First-principles data

With r²SCAN molecular dynamics, we obtain for the recoil ejection of Cl from the surface of β-Si3N4(0001) with 6.0 Cl and 6.0 NH per nm² (kick along the outward normal to the Cl atom, which has 1 Cl-Si bond to the surface and is outermost, 1.50 nm² cell at 0 K) (remark: not checked against measurements) an outward kinetic energy left to the Cl once it has escaped (estimated after a recoil of 7.079 eV) of 1.63 eV.